With r²SCAN+rVV10, we obtain for the etch step COF2(g) → COF (on 1 Ga and 1 O) + F (on 2 Zn), with the surface's O-Ga and In-O formed (COF2 breaking its C-F bond) on bare amorphous InGaZnO4 (1.16 nm² cell) (remark: one patch of a glass that a learned potential made; the saddle covers only a later part of the step; charges from the smooth valence density) a Bader charge of the reacting In atom at the transition state of 1.85 e, a Bader charge of the reacting O atom at the transition state of -1.24 e, a Bader charge of the reacting C atom at the transition state of 2.38 e and a Bader charge of the reacting F atom at the transition state of -0.66 e.